Computed values

Q: What does PBEsol+D3(BJ) give for trigonal Ca2MgTe3 (space group P-3m1)?
A: The calculated band gap is 1.63 eV.

In the lab, ZrO2 (cubic, Fm-3m) at ambient pressure shows a thermal conductivity of 2 W/(m K) (ceramic).
Task: estimate the PBEsol result for rutile-type zirconia (pressurized to 8 GPa).
Answer: lowest optical-branch frequency at the BZ center (negative for an imaginary mode) 55.93 1/cm and lattice thermal conductivity perpendicular to the c axis at room temperature 13.47 W m-1 K-1

Q: What does LDA (VWN) give for tetragonal Ti3Pt3Ge2Si (space group I-4m2) (remark: doubtful)?
A: The electron effective mass is 0.52 m_0.

Task: estimate the B1WC result for rhombohedral Al5P2As2Sb (space group R3m).
Answer: calculated band gap 1.04 eV

Task: estimate the AM05 result for tetragonal K5AgO2Te (space group P4/mmm).
Answer: electron effective mass 0.53 m_0

Q: What does PET-OMAD-S (machine-learned potential) give for cubic Mg3PCl3 (space group Pm-3m)?
A: The speed of sound (longitudinal, polycrystalline) is 6.494 km s⁻¹, the polycrystalline shear wave velocity is 3.995 km s⁻¹ and the Debye temperature (elastic) is 484.6 K.

Q: What does HSE06+D3 give for orthorhombic fluorine (space group Fmmm) (remark: doubtful: two programs disagree under rVV10)?
A: The calculated minimum vertical band gap is 6.013 eV.

Q: What does r2SCAN+D3(BJ) give for 2H-tungsten disulfide (space group P63/mmc) (pressurized to 4 GPa)?
A: The volume change is -6.038 %.

Q: What does SevenNet-0 (machine-learned potential) give for MgCdPbSiPAs3 (space group P1)?
A: The atomic volume is 27.1 A^3/atom.

Q: What does rev-vdW-DF2 give for hexagonal SbSeCl (space group P63mc)?
A: The cell length a is 4.001 Å, the c-axis lattice parameter is 12.24 Å, the density is 4.622 g/cm³ and the average nearest-neighbor distance is 2.827 Å.

Q: What does OFR2 give for tetragonal Co3CuAl2 (space group P4mm) ((001) biaxial strain, ε = +1.5%)?
A: The density of electronic states g(E) within roughly 0.2 eV on either side of the Fermi level is 0.673 states/eV per atom, the near-EF spin polarization is -36.54 %, the maximum site-projected spin moment is 1.496 μB, the strain-induced change in total energy is 1.841 meV/atom and the mean in-plane stress σ∥ (positive = tensile) is 2.242 GPa.

Task: estimate the r2SCAN result for Ta2Si (space group I4/mcm) (+2.4% biaxial strain in the (110) plane, other dimensions held).
Answer: average nearest-neighbor distance 2.640 Å, minimum first-shell distance around Ta 2.652 Å and maximum distance from Ta to its first-shell neighbors 3.339 Å